- Na3TmHg2Pb2 (R3m): r2SCAN mean atomic volume 25.4 Å³/atom